trigonal TiMoS3Se in #156, neutral antisite S on the Mo sublattice, 24 atoms per supercell, pure elements as reference / r²SCAN+D3(BJ) / formation enthalpy: 6.0 eV
orthorhombic WMoP2I2 in #26 / optB88-vdW / density of electronic states g(E) within roughly 0.4 eV on either side of the Fermi level: 0.588 states/eV per atom
ScAlO3 in R3c / PBE0 / calculated VBM–CBM gap: 7.5 eV
rhombohedral Pb4SnSeTe4 in #160, (11-20) face, 9.1 Å thick film / DFT-LDA (remark: doubtful: it includes the strain energy of another functional's geometry) / surface energy: 0.4 J m-2
cubic Laves phase NbCr2, neutral vacant Cr site, 24-atom cell, Cr-rich growth conditions / DFT (PBEsol) / formation enthalpy: 2.8 eV
Si3C2Ge in Imm2, (100) surface, 8.0 Å film / DFT (PBEsol) / electron affinity: 5.0 eV
HfTiIr2Si4 in Pm, Co substituting for Ir (site 1 of 2), 1 in 8 / DFT (PBEsol) / density of electronic states g(E) within roughly 0.4 eV on either side of the Fermi level: 0.532 states/eV per atom
monoclinic MgCdZn6O8 in #8 / SevenNet-0 (machine-learned potential) / Voigt–Reuss–Hill shear modulus: 36.42 GPa / E_Hill: 99.59 GPa / highest Γ-point phonon frequency of the simulation cell: 520.6 cm⁻¹ / mixing energy relative to CdZn3O4 and MgZn3O4 in the Cm structure: 3.583 meV/atom / Poisson's ratio (Voigt–Reuss–Hill average): 0.367 / longitudinal sound velocity vl (polycrystalline): 5.730 km s⁻¹
SnZnSe2 in R3m, sheet, 1 layer / PBE+D3(BJ) / mean nearest-neighbor separation: 2.566 Å / geometric thickness (center to center of the outermost atoms): 4.909 Å / lattice parameter a: 3.996 Å
wurtzite MgO in P63mc, (11-20) surface, 16.5 Å film / r2SCAN meta-GGA / electron affinity: 2.0 eV [experiment: MgO (Fm-3m): electron affinity = 1.2 eV]
D022 VAl3 in I4/mmm, (100) surface, 3.8 Å film / DFT (PBE) / total magnetic moment per atom: 0.4 Bohr magnetons per atom
tetragonal AgNiIn in #107, (100) face, 7.9 Å thick film / DFT (PBEsol) / density of electronic states g(E) within roughly 0.2 eV on either side of the Fermi level: 0.596 states/eV per atom
orthorhombic ordered Sn0.5Ge0.5N in #46, (010) face, 7.7 Å thick film / HSE06@PBE / calculated minimum direct band gap: 2.532 eV
InGaAl2N4 in Pmm2, neutral Ga vacancy, 32-atom cell / HSE06@PBE (remark: doubtful) / calculated maximum gap around the Fermi energy: 0.927 eV / calculated HOMO-LUMO gap: 0.927 eV
hexagonal MoSeTe in #186, atomically thin sheet, 2L / DFT-LDA / calculated VBM–CBM gap: 0.7 eV
Cd2HgZn2S5 in R3m / PET-MAD-S 1.6 (machine-learned potential) / elastic stiffness constant C44: 16.77 GPa / Poisson's ratio (Voigt–Reuss–Hill average): 0.357 / longitudinal sound velocity vl (polycrystalline): 4.165 km s⁻¹ / shear sound speed (polycrystalline): 1.965 km s⁻¹ / Debye temperature (elastic): 231.2 K